crystal  space group  system  functional  remark  overall reaction energy per atom removed [eV]
AlF₃/α-AlF₃(011̄2) with one AlF₃ unit added  -  reaction Al* + 3 F* + C2H6(g) → AlF2(C2H5)(g) + HF(g) at the added Al atom (originally bonded to 5 F), surface unit cell of 1.92 nm²  rev-vdW-DF2//r2SCAN+rVV10  r2SCAN+rVV10 missed its lab check on which materials etch  4.61
GaF₃ bulk  R-3c  etch reaction GaF3(s) + NH3(g) → GaF3(NH3)(g)  RPBE//r2SCAN+rVV10  only r2SCAN+rVV10 has a lab check's verdict  -0.16
bulk HfF4  C2/c  etch reaction HfF4(s) + Hacnac(g) → HfF3(acnac)(g) + HF(g) (acnac = 4-iminopent-2-en-2-olate)  HSE06-D3(BJ)//r2SCAN+rVV10  only r2SCAN+rVV10 has a lab check's verdict  2.12
HfF₄(100)  -  reaction Hf* + 4 F* + 4 Sn(acac)2(g) → Hf vacancy + Hf(acac)4(g) + 4 SnF(acac)(g) at a top Hf atom (originally bonded to 6 F), surface unit cell of 1.52 nm²  r2SCAN+rVV10  this method missed its lab check on which materials etch  2.69